* Sc2OsIr [Fm-3m], (331) surface: r2SCAN surface energy σ 2.44 J/m2
* Hf3YN4 [R-3m, #166]: PBEsol B0 253 GPa
* Hf4CuN3 [R-3m, #166]: HSE06 calculated E_gap 0.00 eV
* Y3C2 [P-3m1, #164]: r2SCAN phonon-limited resistivity at 300 K along the most conductive direction (r2SCAN, with any spin-orbit correction) 29.54 μΩ cm
* Sn2Ba3 [P4_32_12, #96]: r2SCAN+rVV10 average volume per atom 39.3 Å3/atom
* NiNdSi2 [Cmcm, #63], (111) slab, no spin: r2SCAN WF 4.00 eV
* WC-type vanadium(III) nitride, (11-20) slab: r2SCAN surface energy σ 3.60 J/m2
* Al2GeTe [I-42d, #122]: at 0 K, r2SCAN+rVV10 largest clamped electro-optic coefficient 3.01 pm/V, maximum clamped electro-optic figure of merit n³r 95.8 pm/V, best-direction ratio of clamped n³r to the dielectric constant along the field 7.80 pm/V
* Sn5Ba [P6/mmm, #191]: r2SCAN ΔHf -0.28 eV atom⁻¹
* ZnMg2Sc [F-43m, #216], (110) slab: r2SCAN surface energy σ 1.03 J/m2
* hexagonal zinc monoselenide: HSE06 calculated E_gap 2.46 eV; vs experiment: band gap = 2.8 eV (wurtzite, 0 K, direct)
* BaBi2O4 [C2/m]: HSE06, on the structure from r2SCAN+rVV10 electronic contribution to the relative permittivity at the HSE06 level 4.47